{"compound": "alpha-molybdenum trioxide", "method": "optB88-vdW", "remark": "without LO-TO splitting", "top zone-centre optical mode [1/cm]": 1012, "measured": "highest zone-centre phonon 995 cm⁻¹ (α, orthorhombic, powder, Raman-active modes only, Raman scattering)"}